Simulation summary

Q: What does vdW-DF3-opt1 give for the (100) facet of beta-strontium hafnium sulfide (10.6 Å film)?
A: The theoretical Eg^dir is 1.612 eV.

Task: estimate the PBEsol+DMFT result for the (0001) facet of D019 Co₃Ti in P6₃/mmc (8.2 Å film).
Answer: theoretical VBM–CBM gap 0.00 eV

Q: What does AM05 give for a film with its surfaces parallel to the (11-20) planes of PdRh (about 10 Å thick, with Au for the outermost Pd)?
A: The WF is 4.70 eV.

Q: What does HISS give for the (100) surface of LaPdSn2 in Cmcm (4.5 Å film)?
A: The theoretical VBM–CBM gap is 0.00 eV.

Task: estimate the r²SCAN+SOC result for La2Au4Ga3Si in P-4m2.
Answer: mean density of states in a window of roughly ±0.4 eV centred on EF 0.458 states/eV per atom

Task: estimate the PBEsol result for neutral antisite Ta on the Mo sublattice (Ta_Mo) in trigonal C₅MoSi₂Ta₂ in P3m1 (40-atom cell, from the pure elements).
Answer: E_f -0.89 eV

Task: estimate the LDA result for cubic Cu₄O₈Pd in F-43m (remark: doubtful: it includes the strain energy of another functional's geometry).
Answer: energy of mixing ΔE_mix (reference states: Cu₅O₈ and Pd₅O₈, both in space group F-43m) 90.94 meV atom⁻¹

Q: What does vdW-DF2 give for tetragonal CoNiP in P4/nmm?
A: The mean density of states in a window of roughly ±0.4 eV centred on EF is 0.392 states/eV per atom.